Calculated properties

Task: estimate the r²SCAN result for Al$_3$Mo$_2$Cu [P4/mmm, No. 123].
Answer: density of states within about 0.2 eV of the Fermi level 0.499 states/eV per atom